Calculations on the band of the Si-O stretch of OH bonded to Si (mixed with the motion of the slab's own bonds; the higher in wavenumber of 2 such; 2 modes per cell) at the reacting site after the step O-Ru(C5H5)* + HCOOH → O-Ru(O2CH)* + CpH (earlier: RuCp2 binds at O-H and loses Cp as CpH) on Q³ α-cristobalite SiO2(101) surface (4.9 SiOH nm⁻²) (in-plane cell area of 1.6 nm²) with PBEsol (remark: the product may have lower forms) yield a bond length averaged over the stretching bonds of 1.624 Å.